DFT results

DFT-r2SCAN run on a regular Si-O bond near the interface of monoclinic HfO2(001) on amorphous SiO2, 0.6 Å into the amorphous SiO2 from interface 1, total charge 0, reaction: Si-O + H2 → Si-H + H-O (remark: one path at one site in one model; the bonds that change differ from those named; may include a change elsewhere in the stack; more than one step, with one saddle converged; not checked against measurements) finished: transition-state energy relative to the isolated neutral site and gas-phase H2 = 2.31 eV
RPBE run on an O vacancy near the interface of amorphous HfO2 on amorphous In2O3, 6.5 Å into the amorphous In2O3 from interface 1, total charge 0, reaction: the O vacancy + H2 → 2 H on its cations (remark: one path at one site in one model; more than one step, with one saddle converged; not checked against measurements) finished: transition-state energy relative to the isolated neutral site and gas-phase H2 = 1.68 eV
DFT-HSE06 run on vacant O site near the boundary between non-crystalline Al2O3 and non-crystalline In3GaZn2O8, 1.4 Å into the amorphous Al2O3 from interface 2, total charge 0, reaction: the O vacancy + H2 → 2 H on its cations (remark: one path at one site in one model; not checked against measurements) finished: transition-state energy relative to the isolated neutral site and gas-phase H2 = 1.61 eV, formation energy of the final state from the neutral site and gas-phase H2 = -0.65 eV
DFT-r2SCAN run on an O vacancy near the interface of amorphous ZrO2 on amorphous SiO2, 0.3 Å into the amorphous ZrO2 from interface 1, total charge 0, reaction: the O vacancy + H2 → 2 H on its cations (remark: one path at one site in one model; the H2 is bound to the site; may include a change elsewhere in the stack; not checked against measurements) finished: transition-state energy relative to the isolated neutral site and gas-phase H2 = 0.58 eV, formation energy of the final state from the neutral site and gas-phase H2 = -0.70 eV
HISS run on vacant O site near the boundary between non-crystalline HfO2 and non-crystalline In3GaZn2O8, 2.9 Å into the amorphous In3GaZn2O8 from interface 1, total charge 0, reaction: the O vacancy + H2 → 2 H on its cations (remark: one path at one site in one model; not checked against measurements) finished: transition-state energy relative to the isolated neutral site and gas-phase H2 = 2.13 eV, formation energy of the final state from the neutral site and gas-phase H2 = 0.71 eV
DFT-HSE06 run on an O vacancy near the interface of amorphous Al2O3 on bixbyite In2O3(001), 7.3 Å into the bixbyite In2O3 from interface 1, total charge 0, reaction: the O vacancy + H2 → 2 H on its cations (remark: one path at one site in one model; an end point may not be fully relaxed; may include a change elsewhere in the stack; not checked against measurements) finished: transition-state energy relative to the isolated neutral site and gas-phase H2 = 1.96 eV, formation energy of the final state from the neutral site and gas-phase H2 = 0.53 eV
HISS run on host Al-O bond close to the interface of an amorphous Al2O3 film on amorphous InGaZnO4, 0.3 Å into the amorphous InGaZnO4 from interface 1, total charge 0, reaction: among the atoms of Al-O + H2, a step that breaks In-O, Zn-O, Zn-O and H-H and forms Zn-O, Zn-H, Zn-O and O-H (remark: one path at one site in one model; a more direct path may be much lower; not checked against measurements) finished: transition-state energy relative to the isolated neutral site and gas-phase H2 = 2.40 eV
DFT-r2SCAN run on an O vacancy near the interface of amorphous SiO2 on amorphous InGaZnO4, 6.3 Å into the amorphous InGaZnO4 from interface 2, total charge 0, reaction: the O vacancy + H2 → 2 H on its cations (remark: one path at one site in one model; not checked against measurements) finished: transition-state energy relative to the isolated neutral site and gas-phase H2 = 1.24 eV
DFT-HSE06 run on regular Si-Si bond near the SiO2/Si0.75Ge0.25(001) interface with Si0.75Ge0.25 strained to Si, 1.6 Å into the Si0.75Ge0.25 from interface 1, total charge 0, reaction: Si-Si + H2 → Si-H + H-Si (remark: one path at one site in one model; not checked against measurements) finished: transition-state energy relative to the isolated neutral site and gas-phase H2 = 2.49 eV, formation energy of the final state from the neutral site and gas-phase H2 = 0.82 eV
RPBE run on O vacancy near the interface of a-HfO2 on ML WSe2, 2.0 Å into the amorphous HfO2 from interface 1, total charge 0, reaction: the O vacancy + H2 → 2 H on its cations (remark: one path at one site in one model; the H2 is bound to the site; a doubtful saddle; no saddle lies above both ends; not checked against measurements) finished: transition-state energy relative to the isolated neutral site and gas-phase H2 = 0.29 eV
RPBE run on an O vacancy near the interface of SiO2 on Si(001), 0.0 Å into the Si from interface 1, total charge 0, reaction: Si-Si + H2 → Si-H + H-Si (remark: one path at one site in one model; not checked against measurements) finished: transition-state energy relative to the isolated neutral site and gas-phase H2 = 2.47 eV
r²SCAN+rVV10 run on host Zn-O bond close to the interface of an amorphous HfO2 film on amorphous InGaZn4O7, 0.2 Å into the amorphous HfO2 from interface 1, total charge 0, reaction: Zn-O + H2 → Zn-H + H-O (remark: one path at one site in one model; an end point may not be fully relaxed; not checked against measurements) finished: transition-state energy relative to the isolated neutral site and gas-phase H2 = 2.02 eV, formation energy of the final state from the neutral site and gas-phase H2 = 1.03 eV
HISS run on V_O near the Al2O3/Si(001) interface, 0.2 Å into the amorphous Al2O3 from interface 1, the upper (001) face of Si against Al2O3, total charge 0, reaction: among the atoms of the O vacancy + H2, a step that breaks Si-Si, Al-O, O-Al, O-Al and H-H and forms Si-H, Si-H, Si-H and Al-H (remark: one path at one site in one model; a more direct path may be much lower; not checked against measurements) finished: transition-state energy relative to the isolated neutral site and gas-phase H2 = 2.19 eV
DFT-HSE06 run on host Al-O bond close to the interface of an amorphous Al2O3 film on amorphous InGaZn4O7, 2.9 Å into the amorphous Al2O3 from interface 1, total charge 0, reaction: Al-O + H2 → Al-H + H-O (remark: one path at one site in one model; not checked against measurements) finished: transition-state energy relative to the isolated neutral site and gas-phase H2 = 1.37 eV, formation energy of the final state from the neutral site and gas-phase H2 = 1.17 eV
r²SCAN+rVV10 run on near-interfacial V_O center in the Al2O3 (amorphous)/β-Ga2O3(-201) stack, 6.0 Å into the β-Ga2O3 from interface 1, total charge 0, reaction: the O vacancy + H2 → 2 H on its cations (remark: one path at one site in one model; not checked against measurements) finished: transition-state energy relative to the isolated neutral site and gas-phase H2 = 2.71 eV, formation energy of the final state from the neutral site and gas-phase H2 = 0.77 eV
DFT-HSE06 run on a regular Si-O bond near the interface of HfO2/SiO2 on Si0.75Ge0.25(001) strained to Si, 0.5 Å into the amorphous SiO2 from interface 1, the upper (001) face of Si0.75Ge0.25 against SiO2, total charge 0, reaction: Si-O + H2 → Si-H + H-O (remark: one path at one site in one model; may include a change elsewhere in the stack; not checked against measurements) finished: transition-state energy relative to the isolated neutral site and gas-phase H2 = 2.04 eV, formation energy of the final state from the neutral site and gas-phase H2 = 1.00 eV
DFT-HSE06 run on an O vacancy near the interface of amorphous HfO2 on amorphous Al2O3, 0.1 Å into the amorphous Al2O3 from interface 1, total charge 0, reaction: the O vacancy + H2 → 2 H on its cations (remark: one path at one site in one model; more than one step, with one saddle converged; a lower spin state wasn't relaxed; not checked against measurements) finished: transition-state energy relative to the isolated neutral site and gas-phase H2 = 0.79 eV
RPBE run on an O vacancy near the interface of amorphous HfO2 on amorphous InGa3Zn2O8, 1.0 Å into the amorphous HfO2 from interface 1, total charge 0, reaction: the O vacancy + H2 → 2 H on its cations (remark: one path at one site in one model; the H2 is bound to the site; not checked against measurements) finished: transition-state energy relative to the isolated neutral site and gas-phase H2 = 0.55 eV, formation energy of the final state from the neutral site and gas-phase H2 = -0.78 eV
RPBE run on vacant O site near the boundary between non-crystalline HfO2 and non-crystalline InGaZnO4, 0.7 Å into the amorphous HfO2 from interface 2, total charge 0, reaction: the O vacancy + H2 → 2 H on its cations (remark: one path at one site in one model; a lower spin state wasn't relaxed; not checked against measurements) finished: transition-state energy relative to the isolated neutral site and gas-phase H2 = 1.28 eV
HISS run on regular Si-O bond near the interface of SiO2 on the polar faces of 4H-SiC, 0.1 Å into the amorphous SiO2 from interface 1, the Si face, (0001), of 4H-SiC against SiO2, total charge 0, reaction: Si-O + H2 → Si-H + H-O (remark: one path at one site in one model; not checked against measurements) finished: transition-state energy relative to the isolated neutral site and gas-phase H2 = 2.64 eV, formation energy of the final state from the neutral site and gas-phase H2 = 1.75 eV
r²SCAN+rVV10 run on V_O near the Al2O3/Al0.25Ga0.75N(0001) interface, 0.8 Å into the amorphous Al2O3 from interface 1, the Ga face, (0001), of Al0.25Ga0.75N against Al2O3, total charge 0, reaction: the O vacancy + H2 → 2 H on its cations (remark: one path at one site in one model; an end point may not be fully relaxed; more than one step, with one saddle converged; not checked against measurements) finished: transition-state energy relative to the isolated neutral site and gas-phase H2 = 1.40 eV
DFT-HSE06 run on vacant O site near the boundary between non-crystalline Al2O3 and non-crystalline InGa3Zn2O8, 0.7 Å into the amorphous Al2O3 from interface 1, total charge 0, reaction: the O vacancy + H2 → 2 H on its cations (remark: one path at one site in one model; not checked against measurements) finished: transition-state energy relative to the isolated neutral site and gas-phase H2 = 1.44 eV, formation energy of the final state from the neutral site and gas-phase H2 = -0.69 eV